{"formula": "MgZnS2", "sg": "I-42d", "case": "uniaxially strained by +1% along [110]", "xc": "DFT-PBEsol", "energy difference ΔE with respect to the unstrained lattice [meV/atom]": 0.412, "tension-positive uniaxial stress [GPa]": 0.632}
{"formula": "SrAl4O7", "sg": "C2/c", "case": "+2% uniaxial strain along [010], other dimensions held", "xc": "rigid-ion Morse (force field)", "energy difference ΔE with respect to the unstrained lattice [meV/atom]": 2.754, "tension-positive uniaxial stress [GPa]": 3.505}
{"formula": "CoPdCu2N", "sg": "P4/mmm", "case": "-3% biaxial strain in the (001) plane", "xc": "PET-OMat-S (machine-learned potential)", "energy difference ΔE with respect to the unstrained lattice [meV/atom]": 18.31, "avg. in-plane stress (+ = tension) [GPa]": -9.017}
{"formula": "MgBiO3", "sg": "R-3", "case": "+1% (10-10) biaxial strain", "xc": "DFT-PBEsol", "energy difference ΔE with respect to the unstrained lattice [meV/atom]": 1.889, "avg. in-plane stress (+ = tension) [GPa]": 2.220}
{"formula": "cinnabar-type cadmium(II) telluride", "sg": "P3121", "case": "uniaxially strained by +1% along [1-100]", "xc": "DFT (LDA)", "energy difference ΔE with respect to the unstrained lattice [meV/atom]": 0.411, "tension-positive uniaxial stress [GPa]": 0.458}
{"formula": "sanmartinite (zinc tungsten oxide)", "case": "+2% [010] uniaxial strain, lateral dimensions fixed", "xc": "DFT-r2SCAN", "energy difference ΔE with respect to the unstrained lattice [meV/atom]": 2.744, "tension-positive uniaxial stress [GPa]": 3.827}
{"formula": "Cs4AuHCl2", "sg": "P2/m", "case": "uniaxially strained by +1.5% along [010]", "xc": "PET-MAD-S 1.6 (machine-learned potential)", "energy difference ΔE with respect to the unstrained lattice [meV/atom]": 0.368, "tension-positive uniaxial stress [GPa]": 0.190}
{"formula": "MgMoN2", "sg": "P63/mmc", "case": "+0.8% biaxial strain in the (11-20) plane", "xc": "DFT-r2SCAN", "energy difference ΔE with respect to the unstrained lattice [meV/atom]": 2.140, "avg. in-plane stress (+ = tension) [GPa]": 4.631}
{"formula": "beta-beryllium monoxide", "case": "+1% [001] uniaxial strain, lateral dimensions fixed", "xc": "DFT-PBEsol", "energy difference ΔE with respect to the unstrained lattice [meV/atom]": 0.791, "tension-positive uniaxial stress [GPa]": 4.521}
{"formula": "chalcopyrite-type zinc silicon diphosphide", "case": "uniaxially strained by -2% along [110]", "xc": "AM05", "energy difference ΔE with respect to the unstrained lattice [meV/atom]": 3.518, "tension-positive uniaxial stress [GPa]": -2.955}
{"formula": "MgAg2Cu", "sg": "I4/mmm", "case": "+2.4% biaxial strain in the (110) plane, other dimensions held", "xc": "PET-OMAD-S (machine-learned potential)", "energy difference ΔE with respect to the unstrained lattice [meV/atom]": 10.82, "avg. in-plane stress (+ = tension) [GPa]": 4.420}
{"formula": "elemental rhodium", "sg": "P63/mmc", "case": "+1% (0001) biaxial strain", "xc": "GFN1-xTB (tight binding)", "energy difference ΔE with respect to the unstrained lattice [meV/atom]": 3.337, "avg. in-plane stress (+ = tension) [GPa]": 2.609}
{"formula": "Li3TaSe2Te2", "sg": "Cmm2", "case": "uniaxially strained by +0.75% along [010]", "xc": "DFT-PBEsol", "energy difference ΔE with respect to the unstrained lattice [meV/atom]": 0.059, "tension-positive uniaxial stress [GPa]": 0.079}
{"formula": "Mg2Cd4S3Se3", "sg": "P3m1", "case": "(0001) biaxial strain, ε∥ = +2%, ε⊥ = 0", "xc": "DFT-PBEsol", "energy difference ΔE with respect to the unstrained lattice [meV/atom]": 7.607, "avg. in-plane stress (+ = tension) [GPa]": 2.279}
{"formula": "In2TeS4", "sg": "C2/m", "case": "-2.25% (001) biaxial strain", "xc": "rVV10", "energy difference ΔE with respect to the unstrained lattice [meV/atom]": 4.070, "avg. in-plane stress (+ = tension) [GPa]": -1.100}
{"formula": "tellurium disulfide", "sg": "P-3m1", "case": "+3% (0001) biaxial strain", "xc": "r2SCAN+D3(BJ)", "energy difference ΔE with respect to the unstrained lattice [meV/atom]": 15.05, "avg. in-plane stress (+ = tension) [GPa]": 3.198}
{"formula": "RbLiGa2S4", "sg": "I-4", "case": "(100) biaxial strain, ε∥ = +3%, ε⊥ = 0", "xc": "DFT-PBEsol", "energy difference ΔE with respect to the unstrained lattice [meV/atom]": 8.964, "avg. in-plane stress (+ = tension) [GPa]": 1.934}
{"formula": "SrNiTeO6", "sg": "P312", "case": "+3.6% (0001) biaxial strain", "xc": "r2SCAN+rVV10", "energy difference ΔE with respect to the unstrained lattice [meV/atom]": 28.40, "avg. in-plane stress (+ = tension) [GPa]": 9.401}
{"formula": "zinc monosulfide", "sg": "R3m", "case": "+4.5% (0001) biaxial strain", "xc": "DFT (LDA)", "energy difference ΔE with respect to the unstrained lattice [meV/atom]": 37.56, "avg. in-plane stress (+ = tension) [GPa]": 6.735}
{"formula": "Sc2InGaN4", "sg": "R3m", "case": "uniaxially strained by +0.8% along [0001]", "xc": "SCAN+rVV10", "energy difference ΔE with respect to the unstrained lattice [meV/atom]": 0.763, "tension-positive uniaxial stress [GPa]": 3.303}
{"formula": "Na3Li3TePo2", "sg": "Imm2", "case": "uniaxially strained by +0.75% along [001]", "xc": "PBEsol+D3(BJ)", "energy difference ΔE with respect to the unstrained lattice [meV/atom]": 0.143, "tension-positive uniaxial stress [GPa]": 0.217}
{"formula": "CsAcSeTe", "sg": "R3m", "case": "uniaxially strained by -2.4% along [0001]", "xc": "PET-OMat-S (machine-learned potential)", "energy difference ΔE with respect to the unstrained lattice [meV/atom]": 2.376, "tension-positive uniaxial stress [GPa]": -0.740}
{"formula": "CdI2-type stannic selenide", "case": "(0001) biaxial strain, ε∥ = +3%, ε⊥ = 0", "xc": "rev-vdW-DF2", "energy difference ΔE with respect to the unstrained lattice [meV/atom]": 16.88, "avg. in-plane stress (+ = tension) [GPa]": 3.249}
{"formula": "Ir6Zn3ZrAl2", "sg": "Immm", "case": "(100) biaxial strain, ε∥ = +1.5%, ε⊥ = 0", "xc": "PET-OMat-S (machine-learned potential)", "energy difference ΔE with respect to the unstrained lattice [meV/atom]": 9.432, "avg. in-plane stress (+ = tension) [GPa]": 6.651}
{"formula": "CN", "sg": "Pnnm", "case": "+2.4% (010) biaxial strain", "xc": "DFT-r2SCAN", "energy difference ΔE with respect to the unstrained lattice [meV/atom]": 21.44, "avg. in-plane stress (+ = tension) [GPa]": 22.27}
{"formula": "Ca2AuBi", "sg": "Fm-3m", "case": "(001) biaxial strain, ε∥ = -2.25%, ε⊥ = 0", "xc": "SOGGA", "energy difference ΔE with respect to the unstrained lattice [meV/atom]": 10.69, "avg. in-plane stress (+ = tension) [GPa]": -2.972}
{"formula": "Ca2Cu2AsSb", "sg": "P-6m2", "case": "-1.2% (10-10) biaxial strain", "xc": "DFT-HSE06", "energy difference ΔE with respect to the unstrained lattice [meV/atom]": 2.474, "avg. in-plane stress (+ = tension) [GPa]": -1.530}
{"formula": "cubic perovskite cesium calcium tribromide", "sg": "Pm-3m", "case": "uniaxially strained by +1% along [001]", "xc": "CHGNet 0.3.0 (machine-learned potential)", "energy difference ΔE with respect to the unstrained lattice [meV/atom]": 0.355, "tension-positive uniaxial stress [GPa]": 0.282}
{"formula": "RbAuC2", "sg": "P4/mmm", "case": "-4.5% [001] uniaxial strain, lateral dimensions fixed", "xc": "WC", "energy difference ΔE with respect to the unstrained lattice [meV/atom]": 80.94, "tension-positive uniaxial stress [GPa]": -24.32}
{"formula": "InAl2BN4", "sg": "P-42m", "case": "+1% biaxial strain in the (001) plane", "xc": "DFT-r2SCAN", "energy difference ΔE with respect to the unstrained lattice [meV/atom]": 2.054, "avg. in-plane stress (+ = tension) [GPa]": 3.331}
{"formula": "silver thioaluminate", "sg": "P3m1", "case": "-0.5% (10-10) biaxial strain", "xc": "SCAN+rVV10", "energy difference ΔE with respect to the unstrained lattice [meV/atom]": 0.602, "avg. in-plane stress (+ = tension) [GPa]": -0.982}
{"formula": "RbBe2F5", "sg": "C2", "case": "+6.75% shear strain between [001] and [010]", "xc": "PET-OMAD-S (machine-learned potential)", "energy difference ΔE with respect to the unstrained lattice [meV/atom]": 2.662, "shearing stress (τ) [GPa]": 0.878}